Simulation summary

Calculations on a Bi atom occupying a Hf lattice site in orthorhombic SrPbHf2O6 (Amm2, orthorhombic) (1 in every 6 substituted) with r²SCAN+rVV10 yield a net spin magnetic moment per cell of 0.999 μB and a maximum site-projected spin moment of 0.169 μB.
Calculations on the neutral N vacancy (site 2 of 3) in tetragonal ScGa3Al2N6 (P-4m2, tetragonal) (48-site supercell) with r²SCAN+rVV10 (remark: doubtful: the moment doesn't fit the electron count, so bands are partly filled on this k-mesh) yield a net spin magnetic moment per cell of 0.565 μB and a maximum site-projected spin moment of 0.050 μB.
With DFT (PBEsol), we obtain for Re substituting for Ni in Ba3NiO4 (R-3c) (1 in 4) a net spin magnetic moment per cell of 7 μB and a maximum site-projected spin moment of 1.140 μB.
With LDA+U, we obtain for an In atom occupying a Zn lattice site in LN-type ZnTiO3 (1 in every 8 substituted) a net spin magnetic moment per cell of 1 μB and a maximum site-projected spin moment of 0.152 μB.
With DFT (PBEsol), we obtain for a neutral N interstitial in orthorhombic Sc2GaAl2N5 (Imm2, orthorhombic) (50-site supercell) a net spin magnetic moment per cell of 1 μB and a maximum site-projected spin moment of 0.185 μB.
Calculations on a Na atom occupying a Se lattice site (site 2 of 2) in epsilon-InSe (P-6m2, hexagonal) (1 in every 16 substituted) with optB86b-vdW (remark: doubtful: the moment doesn't fit the electron count, so bands are partly filled on this k-mesh) yield a net spin magnetic moment per cell of 0.575 μB and a maximum site-projected spin moment of 0.045 μB.
With r2SCAN meta-GGA, we obtain for C substituting for N (6-fold site) in Ca3NbN3 (Cmcm) (1 in 12) (remark: doubtful: the cells may be in different spin or electronic states, so their differences needn't come from the stated change) a net spin magnetic moment per cell of 0.333 μB and a maximum site-projected spin moment of 0.082 μB.
Calculations on the neutral Rb vacancy (12-fold site) in tetragonal Rb3NiO2 (P4_12_12, tetragonal) (24-site supercell) with r²SCAN+rVV10 yield a net spin magnetic moment per cell of 5 μB and a maximum site-projected spin moment of 1.073 μB.
Calculations on a Sb atom occupying a Zn lattice site (site 2 of 3) in 6H-ZnS (P6_3mc, hexagonal) (1 in every 18 substituted) with r²SCAN+rVV10 yield a net spin magnetic moment per cell of 1 μB and a maximum site-projected spin moment of 0.347 μB.
Calculations on an Ir atom occupying a Co lattice site in orthorhombic AgCoF4 (Cmmm, orthorhombic) (1 in every 4 substituted) with DFT-LDA (remark: not the ground state; doubtful: the moment doesn't fit the electron count, so bands are partly filled on this k-mesh) yield a net spin magnetic moment per cell of 10.55 μB and a maximum site-projected spin moment of 2.835 μB.
Calculations on a N atom occupying a S lattice site (site 2 of 2) in monoclinic Al2S2ClBr (Cm, monoclinic) (1 in every 12 substituted) with rVV10 yield a net spin magnetic moment per cell of 0.993 μB and a maximum site-projected spin moment of 0.482 μB.
With r²SCAN+rVV10, we obtain for a Co atom occupying an Ag lattice site in monoclinic LaAgSeTe (P2_1/c, monoclinic) (dopant: Co, 25%) a net spin magnetic moment per cell of 2 μB and a maximum site-projected spin moment of 1.879 μB.
Calculations on a B atom occupying a C lattice site in trigonal K2NaAg3C6N6 (P-31m, trigonal) (1 in every 12 substituted) with vdW-DF-cx yield a net spin magnetic moment per cell of 1 μB and a maximum site-projected spin moment of 0.223 μB.
Calculations on Ni substituting for Li in a sheet of LiH2N (12.5% Ni) with HSE06 hybrid DFT yield a net spin magnetic moment per cell of 1 μB and a maximum site-projected spin moment of 0.922 μB.
Calculations on Ga substituting for Ti in Mg2TiO4 (P4122) (1 in 4) with mBJ yield a net spin magnetic moment per cell of 1 μB and a maximum site-projected spin moment of 0.451 μB.
With DFT (PBEsol), we obtain for the neutral Au vacancy in trigonal CoAuAgSn2 (P3m1, trigonal) (30-site supercell) (remark: doubtful) a net spin magnetic moment per cell of 0.000 μB.
With r2SCAN meta-GGA, we obtain for a Bi atom occupying a Sb lattice site in triclinic Sb2VO5 (P-1, triclinic) (1 in every 8 substituted) a net spin magnetic moment per cell of 0.001 μB and a maximum site-projected spin moment of 0.999 μB.
Calculations on a neutral vanadium-on-Mg antisite defect in cubic Mg3VO4 (Pm-3m, cubic) (32-site supercell) with r2SCAN meta-GGA yield a net spin magnetic moment per cell of 3 μB and a maximum site-projected spin moment of 2.566 μB.
With MGGAC, we obtain for a Mn atom occupying an In lattice site in delafossite CuInO2 (R-3m, rhombohedral) (1 in every 7 substituted) a net spin magnetic moment per cell of 4.002 μB and a maximum site-projected spin moment of 4.040 μB.
Calculations on a S atom occupying a Fe lattice site in rhombohedral LiLa2FeO6 (R-3, rhombohedral) (1 in every 4 substituted) with DFT (PBEsol) (remark: not the ground state) yield a net spin magnetic moment per cell of 8 μB and a maximum site-projected spin moment of 2.033 μB.
Calculations on a Fe atom occupying a Mg lattice site in α-Mg2C3 (1 in every 16 substituted) with r2SCAN meta-GGA yield a net spin magnetic moment per cell of 4 μB and a maximum site-projected spin moment of 3.262 μB.
Calculations on a vanadium atom occupying a Hf lattice site in tetragonal Ba3Hf2O7 (I4/mmm, tetragonal) (1 in every 4 substituted) with r2SCAN meta-GGA (remark: doubtful) yield a net spin magnetic moment per cell of 0.999 μB.
Calculations on a Ge atom occupying a Sb lattice site in rhombohedral LiCa3SbO6 (R-3c, rhombohedral) (1 in every 4 substituted) with r2SCAN meta-GGA yield a net spin magnetic moment per cell of 1 μB and a maximum site-projected spin moment of 0.114 μB.
Calculations on a vanadium atom occupying a S lattice site in trigonal RbCrS2O8 (P-3, trigonal) (1 in every 6 substituted) with r2SCAN meta-GGA yield a net spin magnetic moment per cell of 8 μB and a maximum site-projected spin moment of 2.256 μB.